With r2SCAN, we obtain for Mg/Hf co-substituted wurtzite AlN with cation-site fractions of 25% Mg and 25% Hf (0 GPa, Al24Mg12Hf12N48 quasirandom supercell, single configuration, one polar domain) (remark: the same calculation in r2SCAN+rVV10 missed its lab check) a film piezoelectric modulus d33,f under substrate clamping, along c of 19.47 pm/V.

Calculations on (di-sec-butylamino)silane adsorbed on hydroxylated α-Al2O3(0001), with 15.3 bridging OH per nm² (0.73 intact molecules per nm²) with r2SCAN+rVV10 yield a minimum non-bonding H···H separation, adsorbate to surface of 1.92 Å and a largest change in Si-H bond length on adsorption of -0.011 Å.

With r2SCAN, we obtain for interstitial C at the (101) twin boundary in C54 TiSi2 (one solute atom per 0.80 nm², with a the shortest axis and c the longest) (remark: not checked against measurements) a segregation energy at the most stable site, relative to an interstitial site in bulk TiSi2 (negative = favourable) of -1.05 eV.

With RPBE//rev-vdW-DF2, we obtain for Ti(CH3CH(CH2)CH3)CpCl2 adsorbed on Al-terminated γ-TiAl(110) (remark: the same calculation in rev-vdW-DF2 missed its lab check) a formation energy w.r.t. Ti(s) + CH4(g) + HCl(g) + H2(g) of 7.01 eV.